Computed values

crystal & space group & system & method & remark & isotropic HFCC of magnesium-25 [MHz] & ²⁵Mg axial hyperfine parameter b (A∥ = a + 2b) [MHz] \\
\hline
4H-SiC & P63mc & F on C's site next to Mg on Si's site, 4H polytype, charge 0, spin 1/2, on the hexagonal site of C and the quasi-cubic site of Si, about C1 symmetry, nucleus: Mg with 1 F at 2.06 Å and 3 C at 2.06 to 2.07 Å, part of the defect, 3.26 Å from the atom with the most spin & PBEsol on HSE06 geometries & this charge is never the stable one; the isotropic part lacks core polarization & -1.73 & -0.60 \\
alpha-Al2O3 & R-3c & Ge_Al–Mg_Al, charge +1, spin 1/2, about C1 symmetry, nucleus: Mg with 6 O at 1.93 to 2.11 Å, part of the defect, 2.01 Å from the atom with the most spin & HSE & HSE06, which gave the structure, may spread the hole too far; the isotropic part lacks core polarization & 2.02 & -0.51 \\
MgO & - & Li_Mg–Li_Mg, charge -1, spin 1/2, about C2v symmetry, nucleus: Mg with 6 O at 2.04 to 2.13 Å, 2.1 Å from the atom with the most spin, mean of 2 alike & PBEsol on HSE06 geometries & HSE06, which gave the structure, may spread the hole too far; the isotropic part lacks core polarization & 2.12 & -0.34 \\